Calculated properties

When a 2D form of magnesium scandium bromide (MgSc2Br6) (space group C2/m) (3 layers) is calculated with optB88-vdW, the D(E) averaged from about 0.2 eV below to about 0.2 eV above EF is 0.657 states/eV per atom.
We ran r²SCAN on the (11-20) surface of Mg6Pd2Zn (space group P-3m1) (4.6 Å film) (remark: doubtful) and found that its D(E) averaged from about 0.2 eV below to about 0.2 eV above EF is 0.487 states/eV per atom.